compound  case  method  remark  transition-state level on the energy profile, with the gas-phase reactant as zero [eV]
the reaction Ru(dmpd)2* → Ru(dmpd)* + dmpd* on Ru(0001) precovered with 7.5 NH per nm²  1.59 nm² cell, dmpd: 2,4-dimethylpentadienyl  RPBE//rev-vdW-DF2  the layer has a lower arrangement that the search missed; the saddle has no imaginary mode on a rigid slab; the saddle is mainly another motion than the bond's breaking  4.51
the reaction Mo(CH2CHCH2)Cp(CO)2* → Mo(CH2CCH2)Cp(CO)2* + H* on Mo(321) precovered with 1.8 CH2CHCH2 per nm²  1.67 nm² cell  optB88-vdW//rev-vdW-DF2  the same calculation in rev-vdW-DF2 missed its lab check on clean surfaces' barriers; the layer rearranges into a higher form than its reference, and a lower one may exist; the search may have missed a lower arrangement of the layer  -3.64
RhCl₃* → RhCl₂* + Cl* on Rh(111) precovered with 23.8 B/nm²  A = 1.01 nm²  optB88-vdW//rev-vdW-DF2  the same calculation in rev-vdW-DF2 missed its lab check on clean surfaces' barriers; the layer has a lower arrangement that the search missed; the saddle has no imaginary mode on a rigid slab; the surface itself rearranges; counts from the reactant's rearranged layer; the saddle is mainly another motion than the bond's breaking  -5.50